When Ge2N4Si (I-42d, #122) (uniaxially strained by +2% along [001], zero transverse strain) is calculated with HSE06, the theoretical E_gap is 4.2 eV.
When beta-Zn2V2O7 (C2/m) is calculated with PBEsol, the theoretical E_gap is 1.9 eV.
When Cs2N4TiW (I-4, #82) is calculated with r²SCAN, the theoretical E_gap is 1.9 eV.
When AsBa2InSn (P21/m, #11) is calculated with HSE06, the theoretical E_gap is 0.2 eV.
We ran LDA on O6Sr2TiZr (P21/c, #14) (using the Sr2ZrSnO6 cell parameters) and found that its theoretical E_gap is 2.4 eV.
We ran HSE06 on As4In7N2P (Imm2, #44) (under 1.5 GPa pressure) and found that its theoretical E_gap is 0.0 eV.
When C6H6Se4 (P21, #4) (under 1 GPa pressure) is calculated with PBEsol+D3(BJ), the theoretical E_gap is 0.8 eV.
We ran r²SCAN on Ge2Pd2Ru5Si2 (P3m1, #156) and found that its theoretical E_gap is 0.0 eV.